a-GeSe2, reaction Se-Se + HCl → Se-Cl + H-Se of one molecule with one Se-Se bond, at one 2.44 Å bond picked as typical, with the attacked Se bonded to 1 Ge and 1 Se, and the leaving Se to 1 Ge and 1 Se at an angle of 93° to the bond, at the transition state; r2SCAN+rVV10 (remark: a learned potential made the glass; other bonds change too; the gap nearly closes, so one determinant may be unreliable); attacked-Se Bader charge: -0.12 e; net Bader charge on the departing Se: -0.43 e; net Bader charge on the reacting molecule's Cl: -0.53 e; Bader charge on the transferred H atom: 0.26 e